Computed values

formula; space group; case; functional; remark; result
TaRu; P4/mmm; +1.5% uniaxial strain along [001]; SCAN; -; "density of states within about 0.2 eV of the Fermi level 0.893 states/eV per atom; mean Fermi velocity 5.434 10⁵ m/s; energy relative to the unstrained cell 2.373 meV/atom; uniaxial stress, positive in tension 3.639 GPa"
VRuFeIn; F-43m; -; DFT (r2SCAN); doubtful: a missing or small moment may come from starting with too little spin, or none; "density of states within about 0.2 eV of the Fermi level 0.127 states/eV per atom; shear modulus (Hill average) 94.36 GPa; Young's modulus (Hill average) 247.5 GPa; elastic constant C11 344.5 GPa; elastic constant C12 156.1 GPa; elastic constant C44 94.48 GPa"
Co2Pt; Cmcm; -1.2% uniaxial strain along [100]; DFT (PBEsol); -; "density of states within about 0.2 eV of the Fermi level 0.773 states/eV per atom; spin polarisation near the Fermi level -61.52 %; largest spin moment on one atom 1.745 μB; magnetocrystalline anisotropy (positive for an easy axis) 0.510 meV/atom; magnetocrystalline anisotropy per volume (positive for an easy axis) 6.788 MJ/m³; orbital moment of the most magnetic element 0.052 μB"
TiMo2Ni; R-3m; -; DFT (PBEsol); -; "density of states within about 0.2 eV of the Fermi level 1.283 states/eV per atom; mean Fermi velocity 2.745 10⁵ m/s"